First-principles data

MgAl2O4 spinel in Fd-3m, Ti substituting for Mg, 1 in 8; PBEsol; total spin moment m_s of the cell: 1.926 Bohr magnetons; highest spin magnetic moment among all atomic sites: 1.323 Bohr magnetons
LaGe2TaO8 in I-4, #82, Sr(La) center, substituted fraction x = 1/4; PBEsol (remark: doubtful); total spin moment m_s of the cell: 0.497 Bohr magnetons; highest spin magnetic moment among all atomic sites: 0.021 Bohr magnetons
Fe-Ga compound FeGa3 in P4_2/mnm, #136, Ta(Fe) center, substituted fraction x = 1/8; r2SCAN (remark: doubtful); total spin moment m_s of the cell: 1 Bohr magnetons; highest spin magnetic moment among all atomic sites: 1.337 Bohr magnetons
Sb2Se2Te in R-3m, #166, Pd(Sb) center, substituted fraction x = 1/14; LDA (remark: doubtful); total spin moment m_s of the cell: 0.004 Bohr magnetons; highest spin magnetic moment among all atomic sites: 0.000 Bohr magnetons
GeSe, Al substituting for Ge in a sheet, 3.7% Al; PBEsol; total spin moment m_s of the cell: 1 Bohr magnetons; highest spin magnetic moment among all atomic sites: 0.225 Bohr magnetons
MgZn5O6 in Pm, neutral Zn vacancy (site 2 of 5), 24-atom cell; AM05; total spin moment m_s of the cell: 1.957 Bohr magnetons; highest spin magnetic moment among all atomic sites: 0.334 Bohr magnetons
Co2FeAl in Fm-3m, Ge substituting for Al, 1 in 8; r²SCAN+rVV10; total spin moment m_s of the cell: 41.02 Bohr magnetons; highest spin magnetic moment among all atomic sites: 2.971 Bohr magnetons
HCrO2 in Pc, #7, Mn(Cr) center, substituted fraction x = 1/12; BEEF-vdW; total spin moment m_s of the cell: 1 Bohr magnetons; highest spin magnetic moment among all atomic sites: 3.642 Bohr magnetons
cubic CaF2, Mn(Ca) center, substituted fraction x = 1/8; GAM; total spin moment m_s of the cell: 5 Bohr magnetons; highest spin magnetic moment among all atomic sites: 4.669 Bohr magnetons
Al4In2N5As in P3m1, #156, Pb(In) center (site 2 of 2), substituted fraction x = 1/8; LDA (remark: doubtful); total spin moment m_s of the cell: 0.000 Bohr magnetons; highest spin magnetic moment among all atomic sites: 0.000 Bohr magnetons
Al5P2As2Sb in R3m, Si substituting for P (site 1 of 2), 1 in 8; vdW-DF (remark: doubtful: the moment doesn't fit the electron count, so bands are partly filled on this k-mesh); total spin moment m_s of the cell: 0.555 Bohr magnetons; highest spin magnetic moment among all atomic sites: 0.089 Bohr magnetons
CuAu-type InCuS2, Ir(In) center, substituted fraction x = 1/8; optB88-vdW (remark: doubtful: the moment doesn't fit the electron count, so bands are partly filled on this k-mesh); total spin moment m_s of the cell: 0.646 Bohr magnetons; highest spin magnetic moment among all atomic sites: 0.319 Bohr magnetons